Simulation summary

BEEF-vdW on rescaled rev-vdW-DF2 geometries run on single As-for-Ni substitution 0.2 Å under the mixed Al–Ni termination of NiAl(110), off-site relaxation of As (remark: the same calculation in rev-vdW-DF2 missed its lab check on pure metals) finished: E_f(As_Ni) vs. AsH3(g) − 3/2 H2(g) and FM solid Ni = -0.40 eV, E_seg (vs. equivalent site 4.2 Å deep, negative when this site is preferred) = -2.42 eV
hybrid DFT (HSE06) run on YAG (Y3Al5O12) (Ia-3d), interstitial Cu (remark: a lower state may be missing; this method missed its lab check on levels) finished: E_ZPL (electron capture, initial charge +2) = 4.20 eV, lattice relaxation energy for electron capture by the +2 charge state = 1.66 eV, ⟨ħω⟩ (e⁻ capture, initial q = +2) = 61 meV, classical electron capture barrier for charge state +2 = 0.96 eV, peak photon energy emitted if electron capture by the +2 charge state is radiative = 2.53 eV, emission FWHM at 300 K for electron capture in charge state +2 = 0.83 eV
DFT (r2SCAN) run on amorphous InZnO_x (In/Zn = 1/1), O atom (bonded to 2 In and 1 Zn; to 2 In and 2 Zn without the defect; 2.16 Å from the defect) at an O vacancy (charge +2; the missing O was bonded to 3 In; nearest metals In at 1.9 Å, In at 2.1 Å, In at 2.6 Å, Zn at 2.9 Å and Zn at 3.3 Å) (remark: such values missed their lab check; a learned potential made the glass) finished: electric quadrupole coupling constant C_Q of the O-17 nucleus = 5.62 MHz, η (EFG) = 0.23
DFT (r2SCAN) run on ZrO2:La (Pca2₁, 12.5% cation-site substitution, 3.12% of O sites vacant for charge balance), one Zr28La4O62 quasi-random supercell as a single-domain (001) film, equibiaxial strain of +2%, Voigt axes set with 1 on the long axis and 3 on the polarization vector counted from the fluorite structure (remark: not checked against measurements; the polar phase is strongly distorted) finished: piezoelectric strain coefficient d33,f of a clamped thin film, normal to the film plane = -2.51 pm/V